When Ba3Ca (P4/mmm) (on the lattice of Ba3Sr) is calculated with TPSS, the average band velocity magnitude at EF is 1.943 10⁵ m/s.